DFT results

Calculations on the gas-phase reaction RuF3 + SiH4 → RuHF2 + SiH3F with transition-state theory on PBE0-D3(BJ) (remark: not checked against measurements; the reactants first form a complex; oxidative addition wasn't searched) yield a log10 of the rate per molecule in s⁻¹ under 100 Pa of the co-reactant (300 °C) of 6.2 and a log10 of the rate per molecule in s⁻¹ under 100 Pa of the co-reactant (400 °C) of 5.8.
Calculations on e + WO(NH2) → NH2 + WO+ + 2e (dissociative ionization, gas phase) with r2SCAN-D4//ωB97X-D3(BJ) (remark: not checked against measurements) yield a thermochemical threshold energy at 0 K of 11.84 eV.
Calculations on N on O's site in amorphous In-Ga oxide (In:Ga = 1:5) (at an O site originally bonded to Ga at 1.84 Å, Ga at 1.84 Å, Ga at 1.92 Å) with HSE06 (remark: a learned potential made the glass; not checked against measurements, and a related check on crystals missed; one site in one model) yield a reaction energy of filling the O vacancy (negative if favourable) (from ½N2, charge 0 when empty and -1 when filled, Fermi level at the conduction band minimum) of -1.05 eV and a reaction energy of filling the O vacancy (negative if favourable) (from ½N2, charge +2 when empty and -1 when filled, Fermi level at the conduction band minimum) of -2.79 eV.
With r2SCAN+rVV10, we obtain for P42/nmc tetragonal Hf0.5Zr0.5O2 containing 6.25% silicon on the metal sites (Hf15Zr15Si2O64 SQS supercell, one configuration, matched to the polar phase's (111) plane at -1% biaxial strain, own lowest-energy orientation) (remark: the tetragonal cell is distorted, and is tetragonal only on average) an effective coordination number of Si of 4.0, a mean bond length of Si of 1.670 Å, an effective coordination number of Hf of 6.2, a mean bond length of Hf of 2.116 Å, an effective coordination number of Zr of 6.7 and a mean bond length of Zr of 2.149 Å.
Calculations on the reaction MoOF4 → MoOF3* + F* at a full inhibitor layer of acetic acid (bound by AcOH + OH* → C2H3O2* + H2O; 3.4 per nm²), less one molecule per cell, on amorphous SiO2 with 4.1 OH per nm² (1.45 nm² cell) with optB88-vdW//r2SCAN+rVV10 (remark: not checked against measurements; one patch of a glass that a learned potential made; the slab has a lower form) yield a transition-state energy (relative to the separated reactants) of 0.43 eV, an activation barrier (from the adsorbed state) of 1.44 eV, a shift of the transition-state energy by the inhibitor (inhibited less uninhibited surface, each at its best site) of 0.66 eV and a reaction energy (from the separated reactants to the adsorbed products) of 0.08 eV.
With transition-state theory on r2SCAN+rVV10 (no better than guessing on published processes), we obtain for the initial uptake of Hf(NO3)4 with no inhibitor on bare C54-TiSi2(001) versus amorphous SiO2 with 4.1 OH per nm² (precursor at 10 Pa) (remark: this method missed its lab check on sticking probabilities; first steps on ideal surfaces, not a film's selectivity; one patch of a glass that a learned potential made; the slab has a lower form; this approach missed its lab check on selectivity; uptake on TiSi2(001) may be too high) a log10 of the uptake rate on TiSi2(001) over that on SiO2 (250 °C) of 2.6 and a log10 of the uptake rate on TiSi2(001) over that on SiO2 (350 °C) of 3.2.
Calculations on an In atom (bonded to 5 O at 2.08 to 2.28 Å) in non-crystalline In–Ga–Zn oxide with [In]:[Ga]:[Zn] = 4:1:1 (undefected host, quenched structure no. 2) with r2SCAN (remark: such values missed their lab check, which had only other elements; a learned potential made the glass; the sign means little, as η is near 1) yield a quadrupole coupling C_Q of ¹¹⁵In of -158 MHz and a field-gradient asymmetry η of 0.98.
Calculations on gaseous iBu (name: isobutyl radical) with r2SCAN-D4//ωB97X-D3(BJ) (remark: not checked against measurements) yield a vertical ionization energy of 8.40 eV, an adiabatic ionization energy (the cation is rearranged) of 6.47 eV and an anion vertical detachment energy of 0.31 eV.
Calculations on Ag substituting for Al at the Σ3 (112)[1-10] symmetric tilt grain boundary in CsCl-type NiAl (one solute atom per 0.80 nm²) with RPBE (remark: not checked against measurements) yield a Rice-Wang change in the work of separation per solute atom (negative if embrittling) (solute at its most stable site on either fracture surface) of -0.59 eV.
Calculations on the gas-phase reaction SbCl2(OSiMe3) → SbCl2 + OSiMe3 with CCSD(T)//PBE0-D3(BJ) (remark: not checked against measurements) yield a bond dissociation enthalpy at 298 K of 382.7 kJ/mol.
With r2SCAN, we obtain for S on O's site in monoclinic HfO2 (P21/c) (on the O site with 3 Hf neighbours at a mean 2.08 Å, net spin 0 μB at charge +4 and 1 μB at charge +3, in a metastable form at charge +3) (remark: it has rearranged away from the named sites; the same atoms are lower as another defect; one charge is never the lowest (negative U); such barriers missed their lab check, and real ones can be far lower) a classical capture barrier from the configuration-coordinate curves (electron capture at charge +4) of 1.41 eV and a Marcus capture barrier (electron capture at charge +4) of 0.29 eV.
Calculations on the reaction Ti(N(CH3)2)2Cl* + AlH(CH3)2Cl* → Ti(N(CH3)2)2(CH3)Cl* + AlH(CH3)Cl* on Al-terminated Al3Ti(110) with RPBE//rev-vdW-DF2 yield an activation barrier from the separately adsorbed reactants of 1.18 eV.
Calculations on gaseous RuCpEt(CO)⁺ (cation of: carbonyl(cyclopentadienyl)(ethyl)ruthenium) with ωB97M-V//ωB97X-D3(BJ) yield a ground-state spin multiplicity of 2.
With RPBE at r2SCAN's lattice, we obtain for P_Si–H_i in HfSiO4 (I41/amd, no. 141) (charge 0, Cs symmetry, local vibrational mode: the 2nd highest of 6, a bend or wag of H across its bond to P) a harmonic wavenumber of 1475 cm-1.
Calculations on layered hexagonal (held flat) Al0.75Sc0.25N with In on 12.5% of the cation sites (stress-free, one quasi-random Al30Sc12In6N48 cell) with LDA (remark: not checked against measurements) yield an energy relative to the wurtzite phase of 116.3 meV per formula unit.
Calculations on the fragmentation of surface-bound Si3H8 into SiH3SiH2 and SiH3 adsorbates on ZrSi2(021) (Si as the terminating layer, unit cell edges c < a < b) with harmonic transition-state theory on r2SCAN+rVV10//rev-vdW-DF2 (remark: the same calculation in rev-vdW-DF2 missed its lab check on barriers; a pose with a barely broken bond is lower; the saddle is mainly another motion than the bond's breaking) yield a log10 of the forward rate constant in s⁻¹ (200 °C) of 11.6, a log10 of the forward rate constant in s⁻¹ (300 °C) of 11.7 and a log10 of the forward rate constant in s⁻¹ (400 °C) of 11.7.
Calculations on H-precovered Rh(111) (7.9 H per nm²) with adsorbed H2 (slab area 1.01 × 10⁻¹⁴ cm² per cell) with optB88-vdW//rev-vdW-DF2 (remark: the same calculation in rev-vdW-DF2 missed its lab check on clean surfaces; it may split as it lands) yield a change in adsorption energy from the clean surface (positive if weaker) of 0.08 eV.
Calculations on F_i diffusion in cubic Sc2O3 (path: the lowest for long-range travel, charge -1) with PBEsol (remark: not checked against measurements) yield a lowest principal value of the saddle's elastic dipole less the ground state's orientation average (positive if it expands the crystal) of -1.3 eV, a middle principal value of the saddle's elastic dipole less the ground state's orientation average (positive if it expands the crystal) of -0.4 eV and a highest principal value of the saddle's elastic dipole less the ground state's orientation average (positive if it expands the crystal) of 5.8 eV.
With r2SCAN-D4//ωB97X-D3(BJ), we obtain for the gas-phase dissociative electron attachment e⁻ + HfCl(NMe2)3 → HfCl(NMe2)2 + NMe2⁻ (remark: not checked against measurements) a thermochemical threshold energy at 0 K of 3.56 eV.
Calculations on aqueous-phase scission of the indium–arsenic bond in InCl2(H2O)-AsH2 (a molecular model for InAs) by HCl (with 3 extra waters treated explicitly, 1 mol L⁻¹ preassembled etchant, metal first coordinates the incoming group) with ωB97M-V/C-PCM//B3LYP-D4 (remark: this method missed its lab check; the metal has fewer neighbors than in many solids, so may react far more easily than its film; the metal may hold too few waters; ωB97M-V's barriers on metals are below measured ones) yield a Gibbs energy barrier at 25 °C (largest rise from the reactants or any minimum reached first) of 56.5 kJ/mol and a log10 of the Eyring rate per bond in s⁻¹ (25 °C, 1 mol/L of preassociated etchant) of 2.9.
Calculations on the reaction Si-O + HF → Si-F + H-O of one molecule with one Si-O bond in amorphous Zn2SiO4 (lowest found in a search over such bonds) with r2SCAN+rVV10 (remark: barely checked against measurements; a learned potential made the glass; probably about 0.2 eV too low, to judge by coupled cluster on molecules; the search is unsure in glasses with a metal; the molecule may have easier ways to react; a higher saddle may lie on the way) yield a transition-state energy (relative to the free gas and the empty glass) of -0.63 eV.
With r2SCAN, we obtain for the nearest metal to an H on metal at an O vacancy holding one H (charge -1; with two electrons trapped on metals) in glassy Ga2O3 (remark: such values missed their lab check; a learned potential made the glass; some sites include a lasting rearrangement of the glass; most sites are probably less stable than at charge +1) a size of the quadrupole coupling C_Q of ⁷¹Ga (mean over 10 sites where that is Ga) of 24.2 MHz, a size of the quadrupole coupling C_Q of ⁷¹Ga (lowest of 10 sites where that is Ga) of 15.1 MHz, a size of the quadrupole coupling C_Q of ⁷¹Ga (highest of 10 sites where that is Ga) of 39.4 MHz, a scatter (1σ) of the size of the quadrupole coupling C_Q of ⁷¹Ga (over 10 sites where that is Ga) of 9.1 MHz, a size of the quadrupole coupling C_Q of ⁷¹Ga (mean over the 3 sites where it's bonded to 3 O and 1 H) of 19.7 MHz and a size of the quadrupole coupling C_Q of ⁷¹Ga (mean over the 7 sites where it's bonded to 4 O and 1 H) of 26.1 MHz.
Calculations on H_i in α-SnO (using elemental reference phases for the atomic chemical potentials) with r2SCAN+rVV10 with HSE06 band edges (remark: an unsure finite-size correction; not checked against measurements) yield a formation energy with Fermi level in mid gap of 1.00 eV and a most stable charge with Fermi level in mid gap of 1 e.
With r2SCAN+rVV10//rev-vdW-DF2, we obtain for the reaction H2* + F* → HF* + H* on Si-terminated PtSi(011) (axes b < a < c) (remark: not checked against measurements) a reaction energy (each species adsorbed separately) of 1.01 eV.
Calculations on KB6 (Pm-3m) (r2SCAN structure) with HSE06 + Boltzmann transport with a constant mean free path (remark: the same calculation in r2SCAN missed its lab check) yield an apparent carrier density from the size of the mean Hall coefficient at 295 K of 1.83 ×10²² cm⁻³ and a Hall mobility at 295 K per nm of mean free path of 1.94 cm²/(V s).
Calculations on Na_i in rhombohedral AlF3 with r2SCAN yield a Bader charge of the Na atom (defect charge +1) of 0.90 e.
Calculations on gaseous MoO(OMe)2 (name: dimethoxooxomolybdenum) with ωB97M-V//ωB97X-D3(BJ) (remark: a ground state's spin is unsure) yield a ground-state spin multiplicity of 1.
With HSE06, we obtain for vanadium at the In position in cubic In2O3 (energetically preferred configuration in each charge state) (remark: the supercell may bias an open shell's anisotropy; not checked against measurements) a lowest principal value of the elastic dipole (positive if it expands the crystal) (charge 0) of -7.7 eV, a middle principal value of the elastic dipole (positive if it expands the crystal) (charge 0) of -7.6 eV and a highest principal value of the elastic dipole (positive if it expands the crystal) (charge 0) of -7.3 eV.
Calculations on the reaction SiHCl3(g) → SiHCl2* + Cl* (dissociative adsorption; the two halves go to the two atoms of one dimer) at whichever two nearby dimer atoms give the lowest path (bare Si and bare Si) on clean strained-Si (001) surface (2×1, +3.0% in-plane strain) (slab model with a 2.51 nm² lateral cell) with transition-state theory on rev-vdW-DF2//r2SCAN+rVV10 (remark: r2SCAN+rVV10 missed its lab check on barriers; a barrierless path may exist) yield a log10 of the rate constant of crossing the barrier in s⁻¹ (from the adsorbed state, 800 °C) of 11.3 and a log10 of the rate constant of crossing the barrier in s⁻¹ (from the adsorbed state, 1000 °C) of 11.4.
Calculations on H2(a) → 2 H(a) over W(110) with harmonic transition-state theory on optB88-vdW//rev-vdW-DF2 (remark: the same calculation in rev-vdW-DF2 missed its lab check on barriers) yield a log10 of the forward rate constant in s⁻¹ (200 °C) of 12.9, a log10 of the forward rate constant in s⁻¹ (300 °C) of 12.9, a log10 of the forward rate constant in s⁻¹ (400 °C) of 12.9, a log10 of the backward rate constant in s⁻¹ (300 °C, per site at unit coverages) of 4.7 and a log10 of the reaction probability per collision from the gas (300 °C) of 0.0.
Calculations on the gas-phase dissociation TaCl4(OPh) → TaCl3(OPh) + Cl with B2GP-PLYP-D3(BJ)//ωB97X-D3(BJ) (remark: not checked against measurements) yield a bond dissociation energy at 0 K of 4.03 eV.
With RPBE on r2SCAN+rVV10 geometries, we obtain for a lone Li atom on free-standing graphene with a N–O alternately co-doped double vacancy (4 rim atoms substituted) (remark: the same calculation in r2SCAN+rVV10 missed its lab check) a binding energy (at its deepest site, against the free atom, positive if bound) of 3.55 eV and an energy relative to an adatom on the pristine sheet (at its deepest site) of -2.52 eV.